Computed values

With ωB97M-V/SMD//B3LYP-D4 with no outer waters and a literature proton hydration energy, we obtain for the aqueous-phase reaction C<sub>6</sub>H<sub>6</sub>O<sub>3</sub> = C<sub>6</sub>H<sub>5</sub>O<sub>3</sub>⁻ + H⁺ (ligand, in any protonation state: maltolate) (remark: this method missed its lab check; the method's mean absolute error on like measurements is 3.0 log units) an acidity constant pK_a at 25 °C of 13.3 and a standard Gibbs free energy of reaction at 25 °C of 75.9 kJ mol⁻¹. Calculations on an O vacancy in a stack of amorphous ZrO2 between TiN(001) electrodes with 5.2 more O per nm² (7.3 Å from the electrode's outer plane at interface 2, in the amorphous ZrO2, at a site bonded to 3 Zr, 8.6×10¹³ per cm²) with LAK (remark: one site in one model; the defect moves or rebonds away from this site; includes another atom's leaving its site; only metastable here; includes a wider rearrangement of the stack; a lone defect's would differ; not checked against measurements) yield a formation energy at the metal gate Fermi level, chemical potential from O<sub>2</sub> molecules of 2.74 eV, a gettering energy of this site's O into the electrode on an inner N site, the N moving towards the interface or into it (negative if exothermic) of 2.78 eV, a ΔE<sub>scav</sub> for O from this site into a N vacancy already present in the electrode (< 0 favourable) of -1.88 eV and an interface segregation energy of O from this site, nearer interface (negative if favourable) of 0.99 eV. Calculations on slip by 1/2[1-10] on the (111) plane in Si (space group Fd-3m, No. 227) (glide-type plane, not shuffle) with r2SCAN (remark: not checked against measurements) yield an unstable stacking energy, atoms relaxed laterally as well as along the fault normal of 1910 mJ/m² and a normalised shear displacement at the peak of the γ-line, relaxed laterally and along the normal of 0.75. Calculations on bulk Si (Fd-3m) containing In_Si defects at a site fraction of 1.56% (7.7×10²⁰ cm⁻³) (non-SOC calculation, ordered array of neutral impurities, host at its undoped r2SCAN lattice constants) with r2SCAN (remark: the same calculation in HSE06 missed its lab check) yield a calculated shift in band-gap energy when the undoped host is given as many holes, balanced by a uniform negative background charge of 0.016 eV, a m*<sub>opt</sub> (undoped host + jellium, same hole concentration) of 0.366 m₀ and a ħω_p (unscreened, undoped host with jellium background, equal hole density) of 1.71 eV.